Within DFT (r2SCAN), a neutral P interstitial in Y6As2PTe3 (space group P-1) (36-atom cell, from the pure elements) is found to have a defect formation energy of 1.6 eV.
Within DFT (r2SCAN), Ti2NbPd8 (space group C2/m) is found to have a volume of 15 Å³/atom.
Within TASK, Co replacing Ni in Ba₂IrNiO₆ (space group #225) (on 1 of 4 sublattice sites) is found to have a net spin moment of the cell of 21.02 μB and a largest spin moment on one atom of 2.924 μB.
Within DFT (r2SCAN), neutral B in an interstitial position in Zr₂PdGe₂ (space group #127) (relative to the pure elements, supercell of 30 atoms) is found to have a defect formation energy of 0.0 eV.
A neutral Pd vacancy in RbKPdBr4 (space group Pmmm) (28-atom cell) was studied in TASK, where its calculated widest gap near the Fermi level equals 3.904 eV and its calculated gap between filled and empty levels equals 0.648 eV.
Within DFT (PBEsol), FeCu₃Sb₄Te₄ (space group #6) (remark: not the ground state) is found to have a volume of 28 Å³/atom.
Neutral antisite Nb on the Ta sublattice in TaNbCN (space group #186) (32-site supercell) was studied in revTPSS, where its density of states within about 0.4 eV of the Fermi level equals 0.313 states/eV per atom.
Neutral He in an interstitial position in Mn₃Zn₂Ga₂ (space group #12) (28-site supercell) was studied in DFT (PBEsol), where its largest shift of a host atom equals 0.577 Å.